{"compound": "aqueous-phase reaction of HF with the cyclic silicon nitride cluster SiF₂NH(SiH₂NH) that breaks the Si–N bond of SiF₂-NH", "system": "3 further explicit waters, etchant at 1 mol/L, associative path", "method": "ωB97M-V/SMD//B3LYP-D4", "remark": "this method missed its lab check; in ωB97M-V/SMD it lies below a neighboring minimum, so is no barrier from that side", "Gibbs energy of the second transition state relative to the separated reactants (2 H transfers, 25 °C) [kJ/mol]": 15.7, "Gibbs energy of the third transition state relative to the separated reactants (Si-N breaks, 25 °C) [kJ/mol]": -75.6}